Computed values

We ran DFT (r2SCAN) on a substitutional boron impurity at the oxygen site (B_O) in magnesium aluminium oxide spinel (remark: the spin is unsure; this charge state isn't settled) and found that its B site-projected magnetic moment inside the PAW augmentation sphere, defect charge +2 is 0.38 μ_B, its B site-projected magnetic moment inside the PAW augmentation sphere, defect charge 0 is 1.05 μ_B, its B site-projected magnetic moment inside the PAW augmentation sphere, defect charge -1 is 0.68 μ_B and its B site-projected magnetic moment inside the PAW augmentation sphere, defect charge -2 is 0.35 μ_B. When a substitutional boron impurity at the nitrogen site (B_N) in alpha-trisilicon tetranitride (at the 2a Wyckoff position with 3 Si nearest neighbours, average distance 1.73 Å) is calculated with DFT (r2SCAN) (remark: the spin is unsure), the B site-projected magnetic moment inside the PAW augmentation sphere, defect charge +1 is 0.24 μ_B and the B site-projected magnetic moment inside the PAW augmentation sphere, defect charge -1 is 0.32 μ_B.